When Al10Cu2La (Fmmm, No. 69) is calculated with r²SCAN, the shortest Cu–Al distance is 2.57 Å, the shortest Al–Al distance is 2.58 Å and the shortest La–Al distance is 3.26 Å.